compound	space group	case	theory	result
hcp Cd	-	uniaxial strain ∥ [11-20]: -1.5%	optPBE-vdW	N(E) within ~0.2 eV of E$_{F}$ 0.330 states/eV per atom; Drude plasma energy ħω_p averaged over directions 8.624 eV; (ρλ)_avg over directions 9.915 10⁻¹⁶ Ω m²
RuPtRhAl$_{3}$	No. 38	-	HISS+SOC	atomic volume 13.9 A^3/atom